First-principles data

At the r2SCAN level, monoclinic C5 Ir3 Sr4 [C2/m, #12] shows a bulk modulus B<sub>0</sub> of 84 GPa.